Simulation summary

According to PBEsol+D3(BJ), tetragonal Cd<sub>4</sub>Rb<sub>2</sub>Cs<sub>2</sub>Sb<sub>3</sub>As [I4mm, No. 107] (remark: doubtful: it includes the strain energy of another functional's geometry) has an energy of mixing from CsRbCd2Sb2 and CsRbCd2As2 in the P4mm structure of 8.084 meV/atom.